Relaxed structures from a DFT study of the reaction Mo((CH3)3CN)2(N(CH3)2)2* → Mo((CH3)3CN)(N(CH3)2)2* + (CH3)3CN* on Mo(321) precovered with 9.0 NH per nm²

They can include metastable forms and reference structures, such as a clean host or a free molecule. Learned potentials proposed many of the starting structures, and made any amorphous part.

A slab (H15Mo99N15), relaxed in rev-vdW-DF2 with the first 45 atoms held:
129
Lattice="13.6343 0 0 -5.9991 12.2436 0 0 0 30" pbc="T T F"
Mo 0 0 6
Mo 2.363 1.36 6
Mo 4.727 2.721 6
Mo 7.09 4.081 6
Mo 9.453 5.442 6
Mo -1.818 6.802 6
Mo 0.545 8.162 6
Mo 2.909 9.523 6
Mo 5.272 10.883 6
Mo 9.271 0.291 6.841
Mo 11.635 1.652 6.841
Mo 0.364 3.012 6.841
Mo 2.727 4.373 6.841
Mo 5.09 5.733 6.841
Mo 7.453 7.093 6.841
Mo -3.818 8.454 6.841
Mo -1.454 9.814 6.841
Mo 0.909 11.175 6.841
Mo 4.908 0.583 7.683
Mo 7.272 1.943 7.683
Mo 9.635 3.304 7.683
Mo -1.636 4.664 7.683
Mo 0.727 6.025 7.683
Mo 3.09 7.385 7.683
Mo 5.454 8.745 7.683
Mo 7.817 10.106 7.683
Mo -3.454 11.466 7.683
Mo 0.545 0.875 8.525
Mo 2.909 2.235 8.525
Mo 5.272 3.595 8.525
Mo 7.635 4.956 8.525
Mo 9.998 6.316 8.525
Mo -1.272 7.677 8.525
Mo 1.091 9.037 8.525
Mo 3.454 10.397 8.525
Mo 5.817 11.758 8.525
Mo 9.817 1.166 9.366
Mo 12.18 2.526 9.366
Mo 0.909 3.887 9.366
Mo 3.272 5.247 9.366
Mo 5.636 6.608 9.366
Mo 7.999 7.968 9.366
Mo -3.272 9.328 9.366
Mo -0.909 10.689 9.366
Mo 1.454 12.049 9.366
Mo 3.094 0.113 10.206
Mo 5.46 1.462 10.207
Mo 7.819 2.821 10.206
Mo 10.184 4.185 10.205
Mo -1.103 5.555 10.193
Mo 1.258 6.925 10.194
Mo 3.631 8.273 10.201
Mo 6.015 9.632 10.198
Mo -5.272 10.995 10.203
Mo 12.391 0.404 11.044
Mo 3.504 3.146 11.037
Mo 5.849 4.49 11.01
Mo 8.202 5.844 11.034
Mo -3.077 7.21 11.034
Mo -0.712 8.581 11.027
Mo 1.642 9.956 11.024
Mo 4.024 11.301 11.026
Mo 1.132 1.78 11.062
Mo 1.425 4.781 11.884
Mo 3.829 6.12 11.878
Mo 6.205 7.468 11.928
Mo 8.557 8.848 11.927
Mo -2.724 10.202 11.942
Mo 7.993 0.674 11.961
Mo 10.363 2.034 11.957
Mo -0.916 3.407 11.953
Mo -0.376 11.559 11.959
Mo 4.2 9.204 12.665
Mo 3.67 1.035 12.798
Mo 6.03 2.404 12.791
Mo 8.401 3.755 12.766
Mo 10.765 5.122 12.771
Mo -0.52 6.507 12.773
Mo 1.833 7.875 12.75
Mo 6.537 10.494 12.802
Mo -4.707 11.878 12.775
Mo 1.745 2.706 13.489
Mo 4.002 4.072 13.462
Mo 6.321 5.332 13.522
Mo 12.999 1.272 13.564
Mo 8.709 6.71 13.562
Mo -2.531 8.085 13.572
Mo -0.148 9.455 13.574
Mo 2.246 10.796 13.573
Mo 4.608 12.164 13.573
Mo 1.822 5.631 14.233
Mo 4.212 7.08 14.213
Mo 5.892 0.111 14.449
Mo 8.283 1.474 14.437
Mo 10.675 2.809 14.422
Mo -0.505 4.165 14.41
Mo 8.755 9.604 14.438
Mo 6.44 8.138 14.483
Mo -2.51 10.983 14.452
N 8.758 3.401 14.843
N 11.173 4.726 14.827
N -0.108 6.089 14.841
N 3.967 0.664 14.888
N 6.358 2.041 14.877
N 2.362 7.485 14.909
N 6.788 10.082 14.917
N -4.441 11.532 14.868
N 11.584 1.023 15.022
N 0.404 2.387 14.998
N 7.281 6.322 15.044
N 9.669 7.817 15.021
N -1.581 9.2 15.02
N 0.804 10.569 15.016
N 3.179 11.925 15.021
H 8.421 4.082 15.533
H 10.864 5.411 15.527
H 3.626 1.343 15.579
H 6.01 2.706 15.578
H -0.445 6.714 15.582
H 1.968 8.096 15.632
H 6.427 10.74 15.616
H -4.79 12.191 15.574
H 11.603 0.813 16.028
H 0.446 2.16 15.998
H 7.346 6.1 16.045
H 9.722 7.601 16.024
H -1.556 8.989 16.025
H 0.835 10.363 16.023
H 3.221 11.674 16.015
